{"compound": "V3ReOs", "space_group": "R3m", "method": "DFT-r2SCAN", "net spin moment [μB/atom]": 0.00}
{"compound": "monoclinic BaMg₂Al₂N₄", "space_group": "#12", "method": "DFT-r2SCAN", "net spin moment [μB/atom]": 0.00}
{"compound": "orthorhombic Ba₂ZnO₃", "space_group": "#63", "method": "DFT-r2SCAN", "net spin moment [μB/atom]": 0.00}
{"compound": "Zr8Rh9Sb9", "space_group": "I-4m2", "method": "DFT-r2SCAN", "remark": "the magnetic order is undecided", "net spin moment [μB/atom]": 0.00}
{"compound": "Co3RhN", "space_group": "Pm-3m", "method": "DFT-r2SCAN", "net spin moment [μB/atom]": 1.32}
{"compound": "thortveitite-type Cd₂As₂O₇", "space_group": "#12", "method": "DFT-r2SCAN", "net spin moment [μB/atom]": 0.00}
{"compound": "Ca2SbO3(OH)3", "space_group": "Pmn21", "method": "DFT-r2SCAN", "net spin moment [μB/atom]": 0.00}
{"compound": "tetragonal In₂SbTe₂", "space_group": "#139", "method": "DFT-r2SCAN", "net spin moment [μB/atom]": 0.00}
{"compound": "BaOs2As2", "space_group": "I4/mmm", "method": "DFT-PBEsol", "net spin moment [μB/atom]": 0.00}
{"compound": "rhombohedral ZrNCl", "space_group": "#166", "method": "r²SCAN+D4", "net spin moment [μB/atom]": 0.00}
{"compound": "elpasolite Cs2LiLaCl6", "space_group": "Fm-3m", "method": "r²SCAN+rVV10", "net spin moment [μB/atom]": 0.00}
{"compound": "K2NiF4-type Rb₂ZnF₄", "method": "DFT-r2SCAN", "net spin moment [μB/atom]": 0.00}